First-principles data

Compound, Case, Functional, Remark, Thermochemical threshold at 0 K [eV]
the gas-phase dissociative ionization e⁻ + CrCp(CO)(NO) → CrCp(NO) + CO⁺ + 2 e⁻, -, B2GP-PLYP-D3(BJ)//ωB97X-D3(BJ), not checked against measurements; a ground state's spin is unsure; spin-contaminated, 15.27
process WOCl4(OH2)(g) + e⁻ → WCl4(OH2)(g) + O⁺(g) + 2e⁻, -, CCSD(T)//ωB97X-D3(BJ), not checked against measurements; some of this molecule's thresholds have a large triples correction, 19.61
gas-phase ion-pair formation e⁻ + RuH(iPr-amd)(CO)2 → RuH(iPr-amd)(CO)⁻ + CO⁺ + e⁻, "iPr-amd: N,N'-diisopropylacetamidinato", ωB97M-V//ωB97X-D3(BJ), not checked against measurements, 14.85
gas-phase dissociative ionization e⁻ + IrCp(CO)(thf) → IrCp(thf) + CO⁺ + 2 e⁻, thf: tetrahydrofuran, B2GP-PLYP-D3(BJ)//ωB97X-D3(BJ), not checked against measurements; a ground state's spin is unsure, 17.20
the gas-phase ion-pair formation e⁻ + LaCp2Br → LaCpBr⁺ + Cp⁻ + e⁻, -, r2SCAN-D4//ωB97X-D3(BJ), not checked against measurements, 7.70
gas-phase dissociative ionization e⁻ + InCl3(NCMe) → InCl3⁺ + MeCN + 2 e⁻, NCMe: acetonitrile, CCSD(T)//ωB97X-D3(BJ), not checked against measurements, 12.06
gas-phase ion-pair formation e⁻ + CrO2(OH)(OiPr) → CrO(OH)(OiPr)⁺ + O⁻ + e⁻, -, B2GP-PLYP-D3(BJ)//ωB97X-D3(BJ), not checked against measurements; the double hybrid and the other functionals disagree; spin-contaminated, 14.02
"e + WOCl4(THF) → WOCl4⁻ + THF (dissociative attachment, gas phase)", thf: tetrahydrofuran, B2GP-PLYP-D3(BJ)//ωB97X-D3(BJ), not checked against measurements, -2.50
gas-phase ion-pair formation e⁻ + MoCl4(NMe2) → MoCl4⁻ + NMe2⁺ (rearranged) + e⁻, -, B2GP-PLYP-D3(BJ)//ωB97X-D3(BJ), not checked against measurements; spin-contaminated, 4.95
gas-phase dissociative ionization e⁻ + Hf(SiH3)(NMe2)3 → Hf(NMe2)3⁺ + SiH3 + 2 e⁻, -, B2GP-PLYP-D3(BJ)//ωB97X-D3(BJ), not checked against measurements, 8.35
gas-phase dissociative ionization e⁻ + NbF4(OtBu) → NbF3(OtBu) + F⁺ + 2 e⁻, -, PBE0-D3(BJ)//ωB97X-D3(BJ), not checked against measurements, 22.72
the gas-phase dissociative ionization e⁻ + Te(OiPr)2 → Te(OiPr)⁺ + OiPr + 2 e⁻, -, CCSD(T)//ωB97X-D3(BJ), not checked against measurements, 10.64
gas-phase dissociative ionization e⁻ + TiF2(NMe2)2 → TiF2(NMe2) + NMe2⁺ (rearranged) + 2 e⁻, -, ωB97M-V//ωB97X-D3(BJ), not checked against measurements, 8.77
the gas-phase dissociative electron attachment e⁻ + SiMe3(hfac) → SiMe3 + hfac⁻, hfac: hexafluoroacetylacetonato, ωB97M-V//ωB97X-D3(BJ), not checked against measurements, 0.71
electron-impact ion-pair formation from gas-phase La(OAc)3 yielding La(OAc)2⁺ and OAc⁻, -, PBE0-D3(BJ)//ωB97X-D3(BJ), not checked against measurements, 7.60
the gas-phase dissociative ionization e⁻ + Cu(NMe2)2 → Cu(NMe2) + NMe2⁺ (rearranged) + 2 e⁻, -, r2SCAN-D4//ωB97X-D3(BJ), not checked against measurements, 9.00
gas-phase ion-pair formation e⁻ + SnH3(OSiMe3) → SnH2(OSiMe3)⁺ (rearranged) + H⁻ + e⁻, -, CCSD(T)//ωB97X-D3(BJ), not checked against measurements, 8.89
gas-phase dissociative ionization e⁻ + Sc(NMe2)2(OH) → Sc(NMe2)(OH)⁺ + NMe2 + 2 e⁻, -, ωB97M-V//ωB97X-D3(BJ), not checked against measurements, 9.25
gas-phase dissociative electron attachment e⁻ + Pt(CO)3(SMe2) → Pt(CO)3⁻ + Me2S, -, PBE0-D3(BJ)//ωB97X-D3(BJ), not checked against measurements, -0.88
gas-phase ion-pair formation e⁻ + AsH(OiPr)2 → As(OiPr)2⁺ + H⁻ + e⁻, -, B2GP-PLYP-D3(BJ)//ωB97X-D3(BJ), not checked against measurements, 8.81
the gas-phase dissociative ionization e⁻ + Mg(EtCp)(NH2) → Mg(EtCp)⁺ + NH2 + 2 e⁻, -, PBE0-D3(BJ)//ωB97X-D3(BJ), not checked against measurements, 9.84
gas-phase ion-pair formation e⁻ + IrCp(CO)(thf) → IrCp(CO)⁻ + THF⁺ + e⁻, thf: tetrahydrofuran, ωB97M-V//ωB97X-D3(BJ), not checked against measurements, 8.85
gas-phase ion-pair formation e⁻ + In(OH)(Me-amd)2 → In(OH)(Me-amd)⁺ + Me-amd⁻ + e⁻, "Me-amd: N,N'-dimethylacetamidinato", PBE0-D3(BJ)//ωB97X-D3(BJ), not checked against measurements, 7.69
the gas-phase dissociative ionization e⁻ + MgCp(vinyl) → Mg(vinyl) + Cp⁺ + 2 e⁻, -, r2SCAN-D4//ωB97X-D3(BJ), not checked against measurements, 11.68